Formula, Symmetry, System, Functional, Remark, Result
thallium hafnium fluoride (TlHfF7), P21, -, HSE06, -, computed energy gap 5.32 eV
zircon-type holmium arsenate, -, -, HSE06, 4f levels left out, computed minimum direct band gap 6.13 eV
intermetallic LiV3Cu3, Cmmm, (010) surface plane, RPBE, -, RPBE ΔE_ads(*O) -0.16 eV; adsorption energy of CO calculated with the RPBE functional -0.94 eV; difference in adsorption energy (O minus CO) calculated with the RPBE functional 0.78 eV
Ge6 O14 Pb1, C2/m, -, r2SCAN+rVV10, -, bulk modulus K 237 GPa
Al14 As3 P11, P3, -, DD-r2SCANH with spin-orbit coupling, -, computed energy gap 2.82 eV
niobium molybdenum telluride (NbMoTe4), Pmn21, -, r2SCAN+D4, -, Wulff-averaged surface energy 0.39 J/m2; fractional area of the dominant set of symmetry-equivalent faces on the Wulff polyhedron 53 %; equilibrium crystal shape (ECS) flatness 2.9; elongation of the equilibrium morphology 1.03; Wulff shape sphericity Ψ 0.77; E_f of a 5 nm nanoparticle -0.315 eV atom⁻¹
BeAl2GeO6, Pnma, -, r2SCAN, -, heat of formation -2.80 eV atom⁻¹
intermetallic NiZn2, Pnma, (012) surface plane, RPBE, "on (012), nearest to Ni and Zn", "Ea(CO2(g) dissociative adsorption, RPBE) 0.52 eV; RPBE transition-state energy for CO2 dissociation 0.52 eV"
manganese cobalt boride (MnCoB2), P-1, (010) surface plane, r2SCAN, -, surface energy σ 2.13 J/m2
Hf1 Mn4 O24 Sc3 Ti8, R3, "double counting: fixed, kelvin: 600", PBEsol+DMFT at 600 K with a fixed double counting, -, "proportion of states on the magnetic ions at the poorer edge of the DMFT band gap, defined as 0 if the gap is absent or set by a broad band 0.00 %"
Ga1 H1 Se2, Cc, -, HSE06, -, computed energy gap 2.87 eV
Br1 I4 K1 Sn2, Cmcm, -, r2SCANh, -, computed energy gap 1.94 eV